Calculated properties

Ni2Fe2N (space group P4/mmm) by MACE-MPA-0 (machine-learned potential) => elastic constant C44 80.07 GPa, Poisson's ratio (Hill average) 0.290, longitudinal speed of sound in a polycrystal 6.181 km/s, transverse speed of sound in a polycrystal 3.361 km/s, elastic Debye temperature 511.2 K
Sc3InAl2N6 (space group P4mm) by DFT-PBE => volume 10.9 Å³/atom
Al3PAs2 (space group I-4m2), +2.4% uniaxial strain along [001] by PET-OMat-S (machine-learned potential) => volume 22.8 Å³/atom
GeSe, free-standing 2D crystal by DFT-PBEsol => ionization energy 4.31 eV
AuAg2CuIn12 (space group Pmm2), ε_biax = -1.6% in the (100) plane by DFT-r2SCAN => lattice constant a 4.758 Å, lattice constant b 5.878 Å, lattice constant c 13.78 Å, density 7.991 g/cm³, mean distance to the nearest neighbour 2.786 Å, shortest distance from Au to its first shell of neighbours 2.776 Å
AuBiSSe (space group R3m) by DFT-r2SCAN (remark: doubtful: it includes the strain energy of another functional's geometry) => formation energy -0.10 eV/atom
Sc4AlInN6 (space group Pm) by DFT-r2SCAN => formation energy -1.60 eV/atom
PbZn3S4 (space group P3m1), at the lattice parameters of CdZn3S4 by DFT-PBEsol => mean distance to the nearest neighbour 2.328 Å, mean distance from the Pb site to its 4 nearest neighbours 2.711 Å